First-principles data

With rev-vdW-DF2, we obtain for the reaction Ti(NH)* → Ti* + NH* on N/Ti-terminated TiN(100) a d(Ti–N) at the transition state for the bond being cleaved of 4.05 Å, an imaginary frequency of the transition state (magnitude, rigid slab) of 79 cm-1, a Bader charge on the adsorbate in the transition state (net) of -0.27 e and a ZPE(TS) − ZPE(reactant state) of 0.01 eV.
With ωB97X-V, we obtain for the WOF₄ + H₂O → W(OH)₂F₄ addition transition state in the gas phase (singlet path) an imaginary-mode wavenumber (magnitude) of 1469 cm-1 and a sum of Hirshfeld charges on the atoms of the first reactant of -0.10 e.
Calculations on the etch step (*Si)2(*SiH)SiF + HF(g) + NH3(g) → (*Si)(*SiH)SiF2 + *SiH + NH3(g) (HF breaking the Si-Si back bond, with NH3 as the proton's relay) on mono-H-terminated Si(100)-(2×1) (one H bonded to each dimer atom) (surface area of 1.18 nm² per cell) with ωB97M-V//r2SCAN+rVV10 with a CCSD(T) cluster correction (remark: not checked against measurements) yield a co-adsorption energy of both molecules before reaction (negative if bound) of -0.88 eV, an energy of the separated products relative to the separated reactants of -0.79 eV, an energy of reaction from the isolated reactants to the adsorbed products, without desorption of -1.10 eV and a product desorption energy of 0.31 eV.
With LAK on r2SCAN geometries, we obtain for an O atom (bonded to 3 Ga; 2.94 Å from the defect) at an O vacancy (charge 0; the missing O was bonded to 3 In and 1 Ga; nearest metals In at 1.5 Å, Ga at 1.8 Å, In at 2.6 Å, In at 2.7 Å and Ga at 3.2 Å) in low-density a-InGaZnO$_{4}$ model with ρ = 5.53 g·cm⁻³ (remark: such values missed their lab check; a learned potential made the glass; includes a lasting rearrangement of the glass) an electric quadrupole coupling constant C_Q of the O-17 nucleus of 5.67 MHz.